crystal  system  theory  remark  lg θeq for molecular adsorption at 250 °C, with no reactions considered
amorphous HfO₂ with 6.7 OH/nm²  HfCl4 adsorbed on a full inhibitor layer of octylphosphonic acid (bound by OctPO3H2 + OH* → PC8H17O3* + H* + H2O; 5.0 per nm²), 1.19 nm² cell, gas at 10 Pa  transition-state theory on HSE06-D3(BJ)//r²SCAN+rVV10  not checked against measurements; one patch of a glass that a learned potential made; the reference layer relaxed to a lower form; with estimated vibrations  -9.4